1. AlB2-type B2Nb (space group P6/mmm), at 4 GPa: DFT-PBEsol resistivity times mean free path, ρλ (in the basal plane) 6.148 10⁻¹⁶ Ω m², resistivity times mean free path, ρλ (along c) 5.674 10⁻¹⁶ Ω m²